First-principles data

Calculations on the 180° domain boundary on (10$\bar{1}$0) in wurtzite SiC (zigzag inversion domain boundary IDB*) with HSE06 on r²SCAN+rVV10 geometries (remark: not checked against measurements; small changes of the gap are unreliable) yield a theoretical band gap (of a single domain, on the supercell's k-mesh) of 3.2 eV, a theoretical band gap (with the walls, on the supercell's k-mesh) of 3.3 eV, a VBM shift relative to a single domain of 0.01 eV and a conduction band edge energy referenced to the single-domain conduction band edge of 0.05 eV.